1. a free-standing (011) film of 8 cation layers cut from polar orthorhombic (Pca21) HfO2, polar axis c, 1×2 cell, with 3 × (F⁻ added on the positive face and O replaced by F on the negative face) per 74 Å² cell: LDA on r2SCAN+rVV10 geometries (remark: not checked against measurements) parent bulk phase energy with the monoclinic (P21/c) bulk set to zero 48.6 meV per cation
2. freestanding (101)-oriented ZrO₂ thin film 8 cation layers thick, cut from the ferroelectric orthorhombic Pca2_1 phase, polarization along c, H₂O adsorbed on both sides, 2 per side per 37 Å² surface cell: LDA on r2SCAN+rVV10 geometries (remark: not checked against measurements) parent bulk phase energy with the monoclinic (P21/c) bulk set to zero 40.1 meV per cation
3. a free-standing (101) film of 8 cation layers cut from polar orthorhombic (Pca21) Hf0.5Zr0.5O2, polar axis c, Hf and Zr in alternate planes, 1×2 cell, with 3 × (OH⁻ added on the positive face and H⁺ added on the negative face) per 74 Å² cell: PBEsol on r2SCAN+rVV10 geometries (remark: not checked against measurements) parent bulk phase energy with the monoclinic (P21/c) bulk set to zero 55.2 meV per cation